Calculated properties

We ran r2SCAN meta-GGA on GeNbO4 [Pna21, #33] and found that its computed direct band gap is 2.14 eV.
We ran r²SCAN+U+rVV10 on Cr3Si4O12 [P-1] and found that its computed direct band gap is 1.72 eV.